Q: What does rev-vdW-DF2 give for LaRh2B2O in I4/mmm?
A: The density of states within about 0.2 eV of the Fermi energy is 0.347 states/eV per atom.